DFT results

A neutral N interstitial (N_{i}) in HfZrCN (space group P4/mmm, No. 123) (vs. pure elements, 32 atoms/cell) was studied in optB86b-vdW (remark: doubtful: it includes the strain energy of another functional's geometry), where its formation enthalpy equals 2.69 eV.
Al substituting for In in InSn (space group Pm-3m) (1 in 16) was studied in revPBE+D3(BJ) (remark: doubtful), where its density of electronic states g(E) within roughly 0.4 eV on either side of the Fermi level equals 0.428 states/eV per atom.